optB88-vdW//rev-vdW-DF2 predicts that the surface reaction cyclo[CH(SiH$_{3}$)CHCHCHCH](ads) → Cp(ads) + SiH$_{3}$(ads) on Si-terminated MnP-type RhSi(011) (b < a < c setting) (remark: the same calculation in rev-vdW-DF2 missed its lab check; a pose with a barely broken bond is lower; it probably has a faster way to split; only an estimate, as no saddle converged) has an activation barrier from the adsorbed reactant of 0.38 eV.
optB88-vdW//rev-vdW-DF2 gives the bond scission of adsorbed RuH$_{2}$(PF$_{3}$) that gives RuH(PF$_{3}$)* and H* on ruthenium (0001) (remark: the same calculation in rev-vdW-DF2 missed its lab check; the barrier may be too low, as DFT didn't follow the whole path) an activation barrier from the adsorbed reactant of 0.09 eV.
optB88-vdW//rev-vdW-DF2 gives breakdown of CCH$_{2}$CH$_{2}$CCCH$_{2}$CHC* into CCH$_{2}$CH$_{2}$C* and CCH$_{2}$CHC* on an Ir(211) surface carrying a preadsorbed O layer of 3.7 atoms per nm² (1.09 nm² cell) (remark: the same calculation in rev-vdW-DF2 missed its lab check on clean surfaces' barriers; the layer rearranges into a higher form than its reference, and a lower one may exist) an activation barrier from the adsorbed reactant of 0.99 eV.
RPBE//rev-vdW-DF2 gives COH* → OH* + C* on Mo(110) an activation barrier from the adsorbed reactant of 0.87 eV.
optB88-vdW//rev-vdW-DF2 predicts that RhO(hfac)(a) → RhO(a) + hfac(a) on the rhodium (211) surface (hfac: hexafluoroacetylacetonate) (remark: the same calculation in rev-vdW-DF2 missed its lab check; the barrier may be too low, as DFT didn't follow the whole path; the saddle is mainly another motion than the bond's breaking) has an activation barrier from the adsorbed reactant of 0.60 eV.
r2SCAN+rVV10//rev-vdW-DF2 predicts that the reaction SiCl3CH3* → CH3* + SiCl3* on Si-terminated IrSi(011) (axes b < a < c) (remark: the same calculation in rev-vdW-DF2 missed its lab check; only an estimate, as no saddle converged) has an activation barrier from the adsorbed reactant of 1.23 eV and an energy of the transition state relative to the gas-phase reactant of 0.65 eV.
rev-vdW-DF2 predicts that the splitting of surface-bound SiHI into surface-bound SiI and one hydrogen adatom on the silicon/titanium-terminated (131) face of C54 TiSi$_{2}$ (a-axis shortest, c-axis longest) (remark: this method missed its lab check; the top lies below the separated reactants or products) has an activation barrier from the adsorbed reactant of 0.35 eV.
rev-vdW-DF2 gives the bond-breaking step that turns adsorbed CH$_{3}$C(CH)OH into adsorbed CH$_{3}$C(CH)O plus hydrogen adatom on Al/Rh-terminated RhAl(110) (remark: this method missed its lab check) an activation barrier from the adsorbed reactant of 0.43 eV.
rev-vdW-DF2 gives CH$_{3}$CH(CH$_{2}$)CH$_{3}$* → CH$_{3}$C(CH$_{2}$)CH$_{3}$* + H* on the Al-terminated θ-CuAl$_{2}$(001) surface (remark: this method missed its lab check) an activation barrier from the adsorbed reactant of 0.90 eV.
optB88-vdW//rev-vdW-DF2 gives the reaction Ta(NH2)Br* → TaBr* + NH2* on N-terminated ε-TaN(10-11) (remark: the same calculation in rev-vdW-DF2 missed its lab check) an activation barrier from the adsorbed reactant of 0.67 eV.
rev-vdW-DF2 gives the MoSi$_{2}$(10$\bar{1}$1) surface reaction CH$_{3}$Br* → CH$_{3}$* + Br* (hexagonal crystal structure, Si-terminated slab) (remark: this method missed its lab check) an activation barrier from the adsorbed reactant of 0.75 eV and an energy of the transition state relative to the gas-phase reactant of 0.34 eV.
rev-vdW-DF2 gives the reaction cyclo[C(CH2CH3)(SiCl2)CHCHCHCH]* → cyclo[C(CH2CH3)(SiCl)CHCHCHCH]* + Cl* on Ru/Si-terminated CsCl-type RuSi(110) (remark: this method missed its lab check) an activation barrier from the adsorbed reactant of 0.58 eV.
optB88-vdW//rev-vdW-DF2 predicts that the reaction Hf(N(CH3)2)2* → Hf(CH3NCH2)(N(CH3)2)* + H* on Hf/N-terminated HfN(100) (remark: the same calculation in rev-vdW-DF2 missed its lab check; the program warned about an electronic state; the barrier may be too low, as DFT didn't follow the whole path) has an activation barrier from the adsorbed reactant of 0.64 eV.
optB88-vdW//rev-vdW-DF2 predicts that the reaction Pt(CH3)3(Cp)* → Pt(CH2)(CH3)2(Cp)* + H* on Si-terminated PtSi(011) (axes b < a < c) (remark: the same calculation in rev-vdW-DF2 missed its lab check) has an activation barrier from the adsorbed reactant of 1.19 eV and an energy of the transition state relative to the gas-phase reactant of 0.28 eV.
rev-vdW-DF2 predicts that the bond scission of adsorbed CH$_{3}$C(CH$_{3}$)OH that gives CH$_{3}$C(CH$_{2}$)OH* and H* on cobalt (0001) (remark: this method missed its lab check) has an activation barrier from the adsorbed reactant of 0.42 eV.
optB88-vdW//rev-vdW-DF2 predicts that the bond-breaking step that turns adsorbed SiClF$_{2}$ into adsorbed SiF$_{2}$ plus chlorine adatom on Co/Si-terminated CoSi$_{2}$(110) (remark: the same calculation in rev-vdW-DF2 missed its lab check; the saddle has no imaginary mode on a rigid slab) has an activation barrier from the adsorbed reactant of 0.20 eV.